First-principles data

Formula, Space group, Case, Functional, Remark, Result
zinc-blende InP, F-43m, "Be on In's site next to P on In's site, charge +1", r²SCAN, "such values missed their lab check, which had only other elements; one k-point can split like atoms by about 0.3 eV", "In 3d initial-state CLS (binding-energy scale, perfect-crystal reference) of one atom at a distance of 6.2 Å from the defect centre 0.49 eV"
bixbyite indium(III) oxide, "Ia-3, No. 206", "native O interstitial adjacent to a Mo-for-In substitution, +1 charge state, on the indium site with 6 oxygen neighbors between 2.13 and 2.23 Å", r²SCAN, "such values missed their lab check, which had only other elements", "indium 3d initial-state core-level shift (CLS) in binding energy with respect to the pristine crystal, for the one atom with the lower value among 2 inequivalent types 2.9 Å from the center of the defect 0.29 eV; In 3d BE shift vs. defect-free bulk in the initial-state approximation (single atom 2.9 Å from the defect centre, higher-valued of 2 environments at this distance) 0.35 eV; In 3d initial-state CLS (binding-energy scale, perfect-crystal reference) of one atom at a distance of 3.2 Å from the defect centre 0.59 eV; In 3d initial-state CLS (binding-energy scale, perfect-crystal reference) of one atom at a distance of 3.8 Å from the defect centre 0.58 eV"